When CH3C(CH)NH2 adsorbed on Pt(111) is calculated with optB88-vdW//rev-vdW-DF2 (remark: the same calculation in rev-vdW-DF2 missed its lab check), the formation energy (against CH4(g), NH3(g) and H2(g)) is 1.89 eV.
When interstitial O near the interface of Al2O3 on GaN(0001) (0.1 Å into the amorphous Al2O3 from interface 2, the N face, (000-1), of GaN against Al2O3, bonded to 3 Al at charge 0, bonded to 3 Al at charge -2, Fermi level at the VBM of GaN, against O2 molecules) is calculated with HISS (remark: one site in one model; includes a wider rearrangement of the stack; the defect moves or rebonds away from this site; not converged with the cell's size; its depth differs with its charge; not checked against measurements), the formation energy (charge -1) is 2.92 eV and the formation energy (charge -2) is 4.30 eV.
When NH2NH adsorbed on Ru(10-15) precovered with 5.9 C2H5 per nm² (1.35 nm² cell) is calculated with rev-vdW-DF2 (remark: this method missed its lab check on clean surfaces; the layer rearranges into a higher form than its reference, and a lower one may exist; the layer has a lower arrangement that the search missed; the search may have missed a lower arrangement of the layer), the formation energy (against NH3(g) and H2(g)) is 0.86 eV and the change in adsorption energy from the clean surface (positive if weaker) is 0.92 eV.
We ran r2SCAN on an O vacancy near the interface of HfO2/SiO2 on Si(001) (model 2) (2.0 Å into the amorphous HfO2 from interface 3, the second interface of SiO2 with HfO2, at a site bonded to 3 Hf, Fermi level at the VBM of Si, against O2 molecules) (remark: one site in one model; not checked against measurements) and found that its formation energy (charge 0) is 6.73 eV.
We ran rev-vdW-DF2 on BH adsorbed on Ir(100) (remark: this method missed its lab check) and found that its formation energy (against BH3(g) and H2(g)) is -2.65 eV.
When CHCCCHCHCC(ads) on Rh(100) is calculated with optB88-vdW//rev-vdW-DF2 (remark: the same calculation in rev-vdW-DF2 missed its lab check), the formation energy (against CH4(g) and H2(g)) is 7.20 eV.
When AlH(N(CH3)3) on the Al-terminated NiAl(100) surface is calculated with optB88-vdW//rev-vdW-DF2 (remark: the same calculation in rev-vdW-DF2 missed its lab check), the formation energy (against Al(s), CH4(g), NH3(g) and H2(g)) is 0.60 eV.
When SiHCl2 adsorbed on Ni/Si-terminated NiSi(010) (axes b < a < c) is calculated with rev-vdW-DF2 (remark: this method missed its lab check; some starts fell apart, so it may be short-lived), the formation energy (against HCl(g), SiH4(g) and H2(g)) is -2.69 eV.
When Ga on Al's site near the interface of Al2O3 on Al0.25Ga0.75N(0001) (0.9 Å into the amorphous Al2O3 from interface 2, the N face, (000-1), of Al0.25Ga0.75N against Al2O3, at a site bonded to 1 N + 3 O, Fermi level at the VBM of Al0.25Ga0.75N, against α-Ga and fcc Al) is calculated with HISS (remark: one site in one model; a hybrid's energy for a metal is a doubtful reference; not checked against measurements), the formation energy (charge +1) is 2.77 eV and the formation energy (charge 0) is 2.68 eV.
When O* on Mo(321) with 3.6 pre-adsorbed N(CH3)2* per nm² (supercell area of 1.11 nm²) is calculated with rev-vdW-DF2 (remark: this method missed its lab check on clean surfaces), the formation energy (against H2O(g) and H2(g)) is -1.75 eV and the change in adsorption energy from the clean surface (positive if weaker) is 0.07 eV.
We ran r2SCAN+rVV10//rev-vdW-DF2 on CHCHCHCHCHCCHCH on η2-CuAl(001) with mixed Al/Cu termination (cell axes ordered b < c < a) (remark: the same calculation in rev-vdW-DF2 missed its lab check) and found that its formation energy (against CH4(g) and H2(g)) is 10.51 eV.
We ran HSE06 on near-interface Zn_Si in a-SiO2/a-InGaZnO4 (model 2) (1.9 Å into the amorphous SiO2 from interface 2, at a site bonded to 4 O, Fermi level at the VBM of amorphous InGaZnO4, against hcp Zn and Si) (remark: one site in one model; includes a wider rearrangement of the stack; not converged with the cell's size; a hybrid's energy for a metal is a doubtful reference; not checked against measurements) and found that its formation energy (charge -2) is 10.75 eV.